InSb2S4F [#12], (20-1) face, outermost layer F, subsurface In, from the bulk band edges by HSE06 -> ionization potential (IP) 6.6 eV
Y2Co3Ni [R-3m], (01-12) surface, ending in 2 Co over Y by r²SCAN -> vacuum work function 3.7 eV
ScF3 [Pm-3m], interstitial H by r2SCAN with HSE06 band edges -> (+/-) charge transition level above the VBM 6.09 eV, (+/-) charge transition level below the CBM 2.71 eV
W2NiP3 [#12] by r²SCAN -> total DOS at the Fermi energy calculated with SOC 0.37 per eV per atom, cohesive energy with SOC 5.40 eV/atom